{"formula": "MgS (101)", "sg": "P42/mnm", "case": "10.5-Å-thick slab", "xc": "DFT-LDA", "ionization potential [eV]": 6.33}
{"formula": "Sc5In2Al (100)", "sg": "I4/mmm", "case": "8.9-Å-thick slab", "xc": "GGA-PBEsol", "surface energy [J/m²]": 1.22}